Computed values

According to DFT (PBEsol), CuAlTe₂ (copper aluminum telluride) (space group Pmn2₁, No. 31) has a volume of 27.1 Å^3/atom.